Simulation summary

* titanium niobium molybdenum carbide Ti₄NbMo₃C₄ (R3m), neutral titanium antisite on the molybdenum site, 24-atom host supercell: hybrid DFT (HSE06) density of states within about 0.4 eV of the Fermi level 0.562 states/eV per atom
* indium gallium aluminum antimonide InGa₄AlSb₆ (P2): hybrid DFT (HSE06) calculated widest gap near the Fermi level 0.812 eV, calculated gap between filled and empty levels 0.812 eV